Compound; Space group; System; Method; Result
orthorhombic K2Li2Te5; No. 63; gap: own, wavelength: 248, period: 100, width: 30, height: 150; Meep, on r2SCAN+rVV10; "wire-grid extinction ratio at 248 nm 34.9 dB; wire-grid transmittance at 248 nm 44 %"
tetragonal LaAuO; No. 129; -; HSE06; computed band gap 0.38 eV
monoclinic As2SeS2; No. 14; -; r2SCAN+rVV10; "shear modulus 15 GPa; Young's modulus 37 GPa"
orthorhombic AcPd2Sn2; No. 70; -; r2SCAN, from the Fermi surface; mean plasma frequency 3.64 eV